ωB97M-V//PBE0-D3(BJ) run on gas-phase reaction Mo(OiPr)5 → MoH(OiPr)4 + Me2CO (remark: not checked against measurements) finished: enthalpy of reaction at 298 K = 159.5 kJ/mol, ΔGr at 298 K and 1 bar = 100 kJ/mol, ΔGr at 500 K and 1 bar = 59 kJ/mol, ΔGr at 700 K and 1 bar = 18 kJ/mol
PW6B95-D3(BJ)//ωB97X-D3(BJ) run on the gas-phase ligand exchange Al(CH3)2Cl + SiH2Cl2 → AlH(CH3)Cl + SiHCl2CH3 (remark: not checked against measurements) finished: ΔH_rxn at 298 K = -10.0 kJ/mol
CCSD(T)//ωB97X-D3(BJ) run on gas-phase protolytic ligand exchange between TiBr4 and HN(CH3)2 forming Ti(N(CH3)2)Br3 and HBr (remark: the same calculation in ωB97M-V missed its lab check on transition metals' reaction enthalpies) finished: ΔH_rxn at 298 K = 20.7 kJ/mol
ωB97M-V//ωB97X-D3(BJ) run on gas-phase protolysis Ru(C2H5)Cp(CO)2 + CH3OH → Ru(C2H5)(CH3O)(CO)2 + CpH (remark: this method missed its lab check on transition metals' reaction enthalpies) finished: ΔH_rxn at 298 K = 180.4 kJ/mol, reaction Gibbs energy ΔrG at 100 °C and 1 bar = 172.3 kJ/mol, reaction Gibbs energy ΔrG at 200 °C and 1 bar = 170.3 kJ/mol, reaction Gibbs energy ΔrG at 300 °C and 1 bar = 168.4 kJ/mol, reaction Gibbs energy ΔrG at 400 °C and 1 bar = 166.5 kJ/mol
r2SCAN-D4//ωB97X-D3(BJ) run on the gas-phase oxidative addition Ir(acac)(cod) + H2O → IrH(acac)(cod)(OH), acac: acetylacetonate, cod: 1,5-cyclooctadiene (remark: the same calculation in ωB97M-V missed its lab check on transition metals' reaction enthalpies) finished: ΔH_rxn at 298 K = 22.4 kJ/mol
ωB97M(2)//PBE0-D3(BJ) run on the gas-phase reaction GeH3(NEtMe) → GeH2 + HNEtMe (remark: not checked against measurements) finished: enthalpy of reaction at 298 K = 151.0 kJ/mol
PW6B95-D3(BJ)//ωB97X-D3(BJ) run on gas-phase reaction Si(CH3)3(N(CH3)2) + Si(NH2)4 → Si(CH3)3(NHSi(NH2)3) + HN(CH3)2, second reactant: a molecular model of an amino group; surface modeled: silicon nitride (remark: not checked against measurements) finished: ΔH_rxn at 298 K = -16.3 kJ/mol
PBE0-D3(BJ) run on gas-phase reaction As(OEt)3 + HF → AsF(OEt)2 + EtOH (remark: not checked against measurements) finished: enthalpy of reaction at 298 K = -28.0 kJ/mol, ΔS_rxn at 298 K and 1 bar = 32 J/(mol K)
ωB97M(2)//PBE0-D3(BJ) run on gas-phase reaction GeCl3(OiPr) → GeCl3(OH) + propene (remark: not checked against measurements) finished: enthalpy of reaction at 298 K = 71.0 kJ/mol
ωB97M(2)//PBE0-D3(BJ) run on the gas-phase reaction SbEt3 → SbHEt2 + C2H4 (remark: not checked against measurements) finished: enthalpy of reaction at 298 K = 110.9 kJ/mol
CCSD(T)//ωB97X-D3(BJ) run on vapor-phase ligand metathesis of Al(CH3)2Cl with SiH2Cl2 giving Al(CH3)Cl2 and SiH2ClCH3 (remark: not checked against measurements) finished: ΔH_rxn at 298 K = -71.3 kJ/mol
CCSD(T)//PBE0-D3(BJ) run on gas-phase reaction AlH2Cp → AlHCp + H (remark: not checked against measurements) finished: enthalpy of reaction at 298 K = 333.2 kJ/mol
CCSD(T)//PBE0-D3(BJ) run on gas-phase reaction TeH(OEt) → TeH2 + MeCHO (remark: not checked against measurements) finished: enthalpy of reaction at 298 K = 0.0 kJ/mol
CCSD(T)//PBE0-D3(BJ) run on the gas-phase reaction cyclo[C(CH3)CH2CH2CHCHCH] → cyclo[C(CH3)CHCH2CHCHCH] + H (remark: not checked against measurements) finished: enthalpy of reaction at 298 K = 322.3 kJ/mol
r2SCAN-D4//PBE0-D3(BJ) run on the gas-phase reaction Al(CH2CHCH2)(CH3)2 → Al(CH2CHCH)(CH3) + CH4 (remark: not checked against measurements) finished: enthalpy of reaction at 298 K = 98.9 kJ/mol
PBE0-D3(BJ) run on gas-phase reaction AlH2F → AlF + H2 (remark: not checked against measurements) finished: enthalpy of reaction at 298 K = 63.2 kJ/mol, ΔS_rxn (298 K, 1 bar) = 104 J/(mol K)
ωB97M(2)//PBE0-D3(BJ) run on the gas-phase reaction Ga(tBu)3 + H2O → Ga(tBu)2(OH) + isobutane (remark: not checked against measurements) finished: enthalpy of reaction at 298 K = -110.4 kJ/mol
ωB97M-V//PBE0-D3(BJ) run on the gas-phase reaction Hf(nPr)4 → HfH(nPr)3 + propene (remark: not checked against measurements) finished: enthalpy of reaction at 298 K = 117.7 kJ/mol, ΔGr at 298 K and 1 bar = 65 kJ/mol, ΔGr at 500 K and 1 bar = 26 kJ/mol, ΔGr at 700 K and 1 bar = -13 kJ/mol
PW6B95-D3(BJ)//ωB97X-D3(BJ) run on gas-phase reaction AlF3 + HCOOH → Al(HCOO)F2 + HF finished: ΔH_rxn at 298 K = -37.6 kJ/mol
ωB97M-V//ωB97X-D3(BJ) run on vapor-phase conversion of NiCl2 into NiHCl3 via HCl oxidative addition (remark: this method missed its lab check on transition metals' reaction enthalpies; a species has a lower, rearranged form) finished: ΔH_rxn at 298 K = 228.2 kJ/mol, reaction Gibbs energy ΔrG at 100 °C and 1 bar = 269.4 kJ/mol, reaction Gibbs energy ΔrG at 200 °C and 1 bar = 280.3 kJ/mol, reaction Gibbs energy ΔrG at 300 °C and 1 bar = 291.2 kJ/mol, reaction Gibbs energy ΔrG at 400 °C and 1 bar = 301.9 kJ/mol
r2SCAN-D4//ωB97X-D3(BJ) run on gas-phase silylation Ir(Me-amd)(CO)2 + SiH4 → Ir(SiH3)(CO)2 + HMe-amd, HMe-amd: N,N'-dimethylacetamidine, Me-amd: N,N'-dimethylacetamidinate (remark: not checked against measurements) finished: ΔH_rxn at 298 K = 114.2 kJ/mol
ωB97M(2)//PBE0-D3(BJ) run on gas-phase reaction MoHCl3(NCMe)2 → MoCl2(NCMe)2 + HCl, NCMe: acetonitrile (remark: not checked against measurements) finished: enthalpy of reaction at 298 K = 94.0 kJ/mol
PBE0-D3(BJ)//ωB97X-D3(BJ) run on the gas-phase abstraction MoHCp(CO)3 + H → MoCp(CO)3 + H2 (remark: the same calculation in ωB97M-V missed its lab check on transition metals' reaction enthalpies) finished: ΔH_rxn at 298 K = -137.1 kJ/mol
CCSD(T)//PBE0-D3(BJ) run on gas-phase reaction ZnCl(NHEt) → ZnCl(NH2) + C2H4 (remark: not checked against measurements) finished: enthalpy of reaction at 298 K = 61.7 kJ/mol
ωB97M(2)//PBE0-D3(BJ) run on gas-phase reaction Y(OtBu)3 → Y(OH)(OtBu)2 + Me2C=CH2 (remark: not checked against measurements) finished: enthalpy of reaction at 298 K = 69.1 kJ/mol
ωB97M-V//PBE0-D3(BJ) run on gas-phase reaction MoOI2 → MoOI + I (remark: not checked against measurements) finished: enthalpy of reaction at 298 K = 289.5 kJ/mol
r2SCAN-D4//PBE0-D3(BJ) run on gas-phase reaction OCHNCO → NHCO + CO (remark: not checked against measurements) finished: enthalpy of reaction at 298 K = 28.7 kJ/mol
ωB97M(2)//PBE0-D3(BJ) run on the gas-phase reaction IrHF4 → IrF3 + HF (remark: not checked against measurements; spin-orbit coupling is treated only roughly; a ground state's spin is unsure) finished: enthalpy of reaction at 298 K = 29.5 kJ/mol
ωB97M(2)//PBE0-D3(BJ) run on gas-phase reaction Al(nPr)3 → AlH(nPr)2 + propene (remark: not checked against measurements) finished: enthalpy of reaction at 298 K = 112.7 kJ/mol
ωB97M(2)//PBE0-D3(BJ) run on gas-phase reaction BH2OCH(CH2N(CH3)2)(CH3) → BH2OCH(CH2NCH3)(CH3) + CH3 (remark: not checked against measurements) finished: enthalpy of reaction at 298 K = 314.2 kJ/mol
CCSD(T)//ωB97X-D3(BJ) run on gas-phase oxidative addition CoCp(CO) + HI → CoHCpI(CO) (remark: the same calculation in ωB97M-V missed its lab check on transition metals' reaction enthalpies; a large T1 diagnostic) finished: ΔH_rxn at 298 K = -153.7 kJ/mol
PW6B95-D3(BJ)//ωB97X-D3(BJ) run on gas-phase reaction Si(CH3)4 + HCl → SiCl(CH3)3 + CH4 finished: ΔH_rxn at 298 K = -117.9 kJ/mol